third transition state in the aqueous cleavage of the Si-N bond of Si(NH2)(OH)2-N(SiH3)2 (a cluster model of silicon nitride) by HF2⁻ with NH4⁺, 3 further explicit waters, etchant at 1 mol/L, its parts already together, associative path; at this point: H transfer by ωB97M-V/SMD//B3LYP-D4 => Si-N Wiberg bond order (bond to the leaving group) 0.49, intrinsic atomic orbital charge on the central Si 1.85 e, intrinsic atomic orbital charge on the leaving N -1.19 e
the sixth intermediate in the aqueous cleavage of the Si-N bond of Si(NH2)2F-N(SiH3)2 (a cluster model of silicon nitride) by water (helped by NH3), 3 further explicit waters, etchant at 1 mol/L, associative path; at this point: adduct by ωB97M-V/SMD//B3LYP-D4 => Si-N Wiberg bond order (bond to the leaving group) 0.45, intrinsic atomic orbital charge on the central Si 1.79 e, intrinsic atomic orbital charge on the leaving N -1.13 e
first intermediate in the aqueous cleavage of the Si-N bond of Si(OSi(OH)3)(OH)2-NHSiH3 (a cluster model of nitride with silica on it) by F⁻ with NH4⁺, 3 further explicit waters, etchant at 1 mol/L, its parts already together, associative path; at this point: adduct by ωB97M-V/SMD//B3LYP-D4 => Si-N Wiberg bond order (bond to the leaving group) 0.75, intrinsic atomic orbital charge on the central Si 1.86 e, intrinsic atomic orbital charge on the leaving N -1.19 e, Si-F Wiberg bond order (new bond) 0.47
third transition state in the aqueous cleavage of the Si-N bond of Si(OH)2F-NHSiH3 (a cluster model of silicon nitride) by OH⁻ with N(CH3)4⁺, 3 further explicit waters, etchant at 1 mol/L, its parts already together, associative path; at this point: H transfer by ωB97M-V/SMD//B3LYP-D4 => Si-N Wiberg bond order (bond to the leaving group) 0.36, intrinsic atomic orbital charge on the central Si 1.86 e, intrinsic atomic orbital charge on the leaving N -0.94 e
first intermediate of Si–N bond scission in SiF3-NHCH3 (SiCN cluster model) by H3PO4 in water, 3 further explicit waters, etchant at 1 mol/L, associative path; at this point: adduct by ωB97M-V/SMD//B3LYP-D4 => Si-N Wiberg bond order (bond to the leaving group) 0.76, intrinsic atomic orbital charge on the central Si 1.97 e, intrinsic atomic orbital charge on the leaving N -0.86 e, Si-O Wiberg bond order (new bond) 0.57
the intermediate in the aqueous cleavage of the Si-N bond of Si(CH3)2(NH2)-NHSiH3 (a cluster model of SiCN) by OH⁻ with N(CH3)4⁺, 3 further explicit waters, etchant at 1 mol/L, its parts already together, associative path; at this point: adduct by ωB97M-V/SMD//B3LYP-D4 => Si-N Wiberg bond order (bond to the leaving group) 0.73, intrinsic atomic orbital charge on the central Si 1.55 e, intrinsic atomic orbital charge on the leaving N -1.16 e, Si-O Wiberg bond order (new bond) 0.36
TS1 for Si–N cleavage by HF in the SiCN cluster model SiF3-NHCH3 in aqueous solution, 3 further explicit waters, etchant at 1 mol/L, associative path; at this point: Si-F forms and 2 H transfers by ωB97M-V/SMD//B3LYP-D4 => Si-N Wiberg bond order (bond to the leaving group) 0.82, intrinsic atomic orbital charge on the central Si 2.03 e, intrinsic atomic orbital charge on the leaving N -0.88 e, Si-F Wiberg bond order (forming bond) 0.16
TS3 of the aqueous Si(OH)3-NHSi(OH)3 + H2O reaction assisted by NH3 (Si–N cleavage, cluster model of SiN_x), 3 further explicit waters, etchant at 1 mol/L, associative path; at this point: Si-N breaks by ωB97M-V/SMD//B3LYP-D4 => Si-N Wiberg bond order (bond to the leaving group) 0.22, intrinsic atomic orbital charge on the central Si 1.89 e, intrinsic atomic orbital charge on the leaving N -1.00 e